Calculated properties

r2SCAN+rVV10 run on Ag3IrCl7 [Cm] finished: Ag-4d N(EF) per eV per Ag atom = 0.43, Ir-5d N(EF) per eV per Ir atom = 0.94, Cl-3p N(EF) per eV per Cl atom = 0.35